compound & symmetry & case & method & remark & result \\
\hline
Nb2C & P-3m1 & nitrogen-on-carbon substitution, substituted fraction x = 1/9 & MACE-MPA-0 (machine-learned potential) & - & energy of substitution -0.7 eV \\
Ga5InAs6 & P3m1 & - & PET-MAD-S 1.6+D3(BJ) (machine-learned potential) & - & V/N 23 A^3/atom \\
LuSi2NbO8 & I-4m2 & gallium-on-silicon substitution (site 1 of 2), substituted fraction x = 1/6 & PBEsol & doubtful & total magnetic moment per cell 0.598 μ_B; max. atomic spin moment ms 0.108 μ_B \\
Pb4SnS2Te3 & R-3m & (11-20) surface, 4.4 Å film & BLYP & - & CBM depth below vacuum 3.0 eV \\
FeCo & P-6m2 & (11-20) slab, 8.7 Å slab & PBE & - & surface energy σ 1.9 J m-2 \\
WC-type MoP & - & - & PBE & - & formation energy from the elements -0.7 eV per atom \\
ordered Zr0.5Ti0.5Si & Pmn21 & - & PBEsol & - & lattice parameter a 3.700 angstrom; b-axis length 6.698 angstrom; cell parameter along the c axis 5.140 angstrom; mass per unit volume 5.090 g/cm^3; mean NN distance 2.525 angstrom; shortest nearest-neighbor distance 2.426 angstrom \\
GaAs & I-4m2 & neutral arsenic vacancy, in-plane strain: -3% biaxial, plane: (001), cell size: 32 atoms, μ_As at the As-rich limit & MACE-MPA-0 (machine-learned potential) & - & E_form 1.9 eV \\